First-principles data

We ran DFT (r2SCAN) on Zr2Zn3Al3 [Pmmm] and found that its modulus of rigidity is 83.1 GPa, its E is 199 GPa, its Poisson ratio (ν) is 0.20, its density is 5.74 g cm⁻³, its bulk modulus is 111 GPa and its A_U is 0.04.
We ran DFT (r2SCAN) on Ti10BBi6 [P-31m] and found that its total spin mag. moment incl. SO coupling is 2.23 μB per formula unit.
When Sc6As3TeSe2 [C2/m] is calculated with DFT (r2SCAN), the V_zz(Te) is -1.51 ×10²¹ V/m², the asymmetry parameter η of the Te EFG tensor is 0.30, the V_zz(Se) is 1.08 ×10²¹ V/m² and the asymmetry parameter η of the Se EFG tensor is 0.96.
We ran DFT (r2SCAN) on Pt3Se2 [R32] and found that its plasma energy is 3.47 eV, its root-mean-square Fermi velocity is 4.42 ×10⁵ m/s, its ρ·λ is 20.4 ×10⁻¹⁶ Ω m², its plasma frequency along the direction where it is lowest is 3.29 eV, its largest principal plasma frequency is 3.81 eV and its electrical resistivity times electron mean free path (ρ·λ) for transport along the best axis is 17.3 ×10⁻¹⁶ Ω m².